In experiments on MgSe (NaCl type (B1), Fm-3m), the formation enthalpy is -272 kJ/mol, or -1.41 eV/atom (298 K). With revTPSS, we obtain for NiAs-type magnesium selenide a ΔHf of -1.36 eV atom⁻¹.
Calculations on ZrTaB2 (space group #123) with MACE-MPA-0 (machine-learned potential) yield a ΔHf of -0.52 eV atom⁻¹.
Calculations on RuWN (space group #129) with LDA (remark: doubtful: it includes the strain energy of another functional's geometry) yield a ΔHf of -0.42 eV atom⁻¹.
Calculations on TiAgCuW (space group P4mm) with MACE-MPA-0 (machine-learned potential) yield a ΔHf of 0.12 eV atom⁻¹.
Calculations on TaRuRhAl (space group #99) with GGA-PBEsol yield a ΔHf of -0.66 eV atom⁻¹.
Calculations on TiWRuAl (space group #216) with PET-OMAD-S (machine-learned potential) yield a ΔHf of -0.06 eV atom⁻¹.
Calculations on AuPd2InSn2 (space group #164) with PET-MAD-S 1.6 (machine-learned potential) yield a ΔHf of -0.26 eV atom⁻¹.
With r²SCAN, we obtain for Cu2ZnO3 (space group P-3m1) a ΔHf of -0.88 eV atom⁻¹.
Calculations on TiMo3 (space group #123) with PET-MAD-S 1.6 (machine-learned potential) yield a ΔHf of -0.12 eV atom⁻¹.
With GGA-PBEsol, we obtain for ordered Cd0.5Hg0.5Se (space group #115) a ΔHf of -0.38 eV atom⁻¹.
With GGA-PBE, we obtain for NbWCo6 (space group #187) a ΔHf of -0.12 eV atom⁻¹.
Calculations on In3P2As (space group #156) with GGA-PBEsol yield a ΔHf of -0.19 eV atom⁻¹.